Simulation summary

LaCo2In (Pmma)
functional: r²SCAN + SOC
orbital moment of La for a-axis magnetisation: -0.013 Bohr magnetons
orbital moment of In for a-axis magnetisation: -0.004 Bohr magnetons
m_orb(La) for M ∥ b: -0.018 Bohr magnetons

SnZnCu2Te3Se (Cm, #8)
functional: r²SCAN+rVV10
rms vibrational amplitude of Cu in the a direction at 298 K: 0.129 Å
rms displacement of Cu along the b axis at 298 K: 0.131 Å
rms vibrational amplitude of copper in the c direction at 298 K: 0.133 Å
rms vibrational amplitude of Zn in the a direction at 298 K: 0.123 Å
rms displacement of Zn along the b axis at 298 K: 0.123 Å
rms vibrational amplitude of zinc in the c direction at 298 K: 0.121 Å

beta-InSe (P63/mmc, #194), n-type carriers
functional: r²SCAN + SOC
Seebeck coefficient at 600 K and a carrier concentration of 1e+20 cm⁻³: -53 μV K⁻¹

BaSrAu (I4mm)
functional: r²SCAN+rVV10
barium 5d density of states at the Fermi energy per eV per barium atom: 0.87
strontium 4d density of states at the Fermi energy per eV per strontium atom: 0.74
gold 5d density of states at the Fermi energy per eV per gold atom: 0.054

MoSc2O6 (P42/mnm, #136), absolute temperature 300 K
functional: DFT-r2SCAN
lattice thermal conductivity κL of an individual 100 nm crystallite along the a axis: 4.3 W/mK
κL along b in a single 100 nm grain: 4.3 W/mK
c-axis lattice thermal conductivity of a single 100 nm grain: 4.0 W/mK

Fe2Rh3 (C2/m)
functional: r²SCAN + SOC
orbital magnetic moment of iron with spins along [1 0 0.71]: 0.063 Bohr magnetons
m_orb(Fe) for M ∥ b: 0.062 Bohr magnetons

a-Al0.9Y0.1O1.5 on MoS2 monolayer
functional: DFT-r2SCAN
remark: a learned potential made the glass; this method failed its lab check
density of the dielectric: 3.251 g/cm3
high-frequency dielectric constant of the insulator: 2.806

MgH4C4O6 (I222, #23)
functional: DFT-r2SCAN
polaronic electron mass: 12 m_e
polaron-renormalised hole mass: 14 m_e

CeIBr (P63/mmc, #194)
functional: r²SCAN+rVV10
Vzz at the I nucleus: 6.51 ×10²¹ V/m²
asymmetry parameter η of the I EFG tensor: 0.07
size of the I NMR quadrupolar coupling CQ: 108 MHz
highest nuclear quadrupole resonance frequency of iodine: 32.5 MHz
Vzz at the Br nucleus: -0.94 ×10²¹ V/m²
asymmetry parameter η of the Br EFG tensor: 0.02

Ga2MnSrGe (P4/mmm, #123)
functional: DFT-r2SCAN
AFM–PM transition temperature TN: 624 K
mean-field estimate of the ordering temperature: 1000 K

non-crystalline Ga0.21Te0.79
functional: r²SCAN with HSE06's shift
theoretical Tauc band gap: 0.854 eV

Hf2Al2Ca2O9 (Pbcn, #60), hafnium antisite on the calcium site (Hf_{Ca}), growth conditions giving the lowest defect formation energy
functional: r²SCAN with HSE06 band edges
ΔHf (EF = E_VBM + Eg/2): -0.82 eV

NiHfGe (F-43m, #216)
functional: DFT-r2SCAN
polaron-renormalised hole mass: 0.71 m_e

MnCuRbS2 (I-4m2, #119)
functional: r²SCAN + SOC
magnetocrystalline anisotropy energy per unit volume: -0.12 MJ/m³
magnetic anisotropy energy (MAE): -0.081 meV per magnetic atom

ZnCu2SiSe2S2 (Fmm2, #42)
functional: DFT-r2SCAN
rms vibrational amplitude of Cu in the a direction at 298 K: 0.128 Å
rms displacement of Cu along the b axis at 298 K: 0.116 Å
rms vibrational amplitude of copper in the c direction at 298 K: 0.120 Å
rms vibrational amplitude of Zn in the a direction at 298 K: 0.110 Å
rms displacement of Zn along the b axis at 298 K: 0.106 Å
rms vibrational amplitude of zinc in the c direction at 298 K: 0.112 Å

AuAgSe (Cmcm, #63)
functional: DFT-r2SCAN
Vzz at the Au nucleus: -38.4 ×10²¹ V/m²
asymmetry parameter η of the Au EFG tensor: 0.34
size of the Au NMR quadrupolar coupling CQ: 508 MHz
highest nuclear quadrupole resonance frequency of gold: 259 MHz